Task: estimate the r2SCAN+U+rVV10 result for CrH2Cl6 (C2/c).
Answer: net magnetization 0.2 Bohr magnetons per atom

Task: estimate the r2SCAN result for LaYTi (P4/nmm).
Answer: net magnetization 0.2 Bohr magnetons per atom

Q: What does r2SCAN give for FeCo4 (R-3m)?
A: The net magnetization is 2.1 Bohr magnetons per atom.
As measured, Fe0.2Co0.8 (alloy) has a saturation moment per atom of 1.95 μB.

Q: What does r2SCAN give for Cr2Pd9Ag (P4/mmm)?
A: The net magnetization is 0.0 Bohr magnetons per atom.

Task: estimate the r2SCAN+U+rVV10 result for MnIn2Cl4 (Pbam).
Answer: net magnetization 0.0 Bohr magnetons per atom

Task: estimate the r2SCAN+U result for CuCoFeF6 (P4_2nm).
Answer: net magnetization 0.2 Bohr magnetons per atom

Q: What does r2SCAN+rVV10 give for MnIn2SbSe6 (C2/c)?
A: The net magnetization is 0.4 Bohr magnetons per atom.

Task: estimate the r2SCAN result for NiPd4Ag (P4/mmm).
Answer: net magnetization 0.3 Bohr magnetons per atom

Q: What does r2SCAN+U give for Na2CaPuCl8 (P2/m)?
A: The net magnetization is 0.3 Bohr magnetons per atom.

Task: estimate the r2SCAN+U result for CuZnF4 (Cmmm).
Answer: net magnetization 0.0 Bohr magnetons per atom

Q: What does r2SCAN give for Rh2ZrIn (Fm-3m)?
A: The net magnetization is 0.1 Bohr magnetons per atom.

Task: estimate the r2SCAN result for SrYbAl3O7 (Cmm2).
Answer: net magnetization 0.1 Bohr magnetons per atom

Q: What does r2SCAN+U give for BiUTiO6 (P-31c)?
A: The net magnetization is 0.1 Bohr magnetons per atom.

Task: estimate the r2SCAN+rVV10 result for Rb2CeNp2S6 (C2/m).
Answer: net magnetization 0.7 Bohr magnetons per atom

Task: estimate the r2SCAN result for hexagonal Sc3In (P6_3/mmc).
Answer: net magnetization 0.5 Bohr magnetons per atom
Measurements on Sc3In (P63/mmc) find a saturation moment per atom of 0.03 μB.

Q: What does r2SCAN give for filled skutterudite EuFe4P12?
A: The net magnetization is 0.3 Bohr magnetons per atom.